[unimolecular rate theory on PBE0-D3(BJ)] gaseous CH3N(CH3)CH2CHCH2, at 10 Pa with 100 Pa N2 as the bath gas (remark: the same calculation in ωB97M-V missed its lab check on main-group rates; faster routes may be missing): log10(k_max / s⁻¹) for total one-step unimolecular decomposition at 100 °C, with k_max an upper bound = -15.3, log10(k_max / s⁻¹) for total one-step unimolecular decomposition at 200 °C, with k_max an upper bound = -8.0, log10(k_max / s⁻¹) for total one-step unimolecular decomposition at 300 °C, with k_max an upper bound = -3.2, log10(k_max / s⁻¹) for total one-step unimolecular decomposition at 400 °C, with k_max an upper bound = 0.2, temperature at which the upper bound on the total single-step unimolecular decomposition rate constant reaches 0.01 s⁻¹ = 330 °C